Janus PtSSe, nanosheet, 1L | PBE+D3(BJ) (remark: doubtful) | ionisation energy: 6.32 eV
Mo2ReS8Ti (Pmm2), Se(S) (next to 2 Mo and 1 Ti), 1-in-16 replacement | GFN1-xTB (tight binding) | average DOS within approximately ±0.4 eV of the Fermi level: 0.572 states/eV per atom
LiNaS4Y2 (C2/m) | PBEsol | average electronic part of the relative permittivity: 5.730 | n∞ (orientational average): 2.394
calcium diazenide (CaN2), film with its surfaces parallel to the (100) planes, roughly 9 angstroms thick | LDA | computed Eg: 0.00 eV
AgIn (P4/mmm) | PBE | ρ: 8.682 g/cm³ | mean NN distance: 3.105 angstrom | average bond length from In to its 12 closest atoms: 3.111 angstrom | average bond length from Ag to its 12 closest atoms: 3.111 angstrom
Se2SnZn (R3m) | LDA | computed Eg: 0.38 eV
wurtzite InAs (P63mc) | PBEsol | lattice parameter along the a axis: 4.298 angstrom | c-axis length: 7.063 angstrom | ρ: 5.578 g/cm³ | mean NN distance: 2.635 angstrom | shortest nearest-neighbor distance: 2.635 angstrom; vs measured: a = 4.274 Å (wurtzite); InAs (F-43m): density 5.66 g/cm³ (given as specific gravity)
PtNiAlAs (Pmn21) | PBE | V/N: 15.2 Å³ per atom
LaZn3O4 (P-43m) | r²SCAN | formation energy: -1.92 eV per atom
AlGaN4Sc2(11-20) surface (P3m1), 5.0 Å thin film | PBE | ionisation energy: 4.14 eV
N7Sc5Y2 (R-3m) | PET-OMat-S (machine-learned potential) | elastic stiffness c44: 134.1 GPa | Hill-averaged Poisson ratio: 0.197
BFeNi(010) surface (Ima2), 10.0 Å thin film | LDA | average DOS within approximately ±0.2 eV of the Fermi level: 0.737 states/eV per atom | DOS spin polarization near EF: -51.16 % | largest single-site spin moment (m_max): 2.838 Bohr magnetons